Simulation summary

r2SCAN+D3(BJ)-ATM run on YLiCl4 (C2/m, no. 12), [010] axis strained by +2%, remaining dimensions unchanged finished: computed bandgap = 4.2 eV
HSE06 run on VNbB8 (C2/m, no. 12), pressure: 12 GPa finished: computed bandgap = 0.0 eV